Simulation summary

Q: What does PET-OMAD-S (machine-learned potential) give for InGaAlN3 (space group P3m1) (+2% uniaxial strain along [0001])?
A: The E_strained − E_unstrained is 4.711 meV/atom and the uniaxial stress (+ tensile, − compressive) is 6.135 GPa.

Q: What does HSE06+D3 give for CClN (space group Pmmn) (at 3 GPa)?
A: The min. optical phonon freq. at Γ (imag. as negative) is 87.48 cm-1.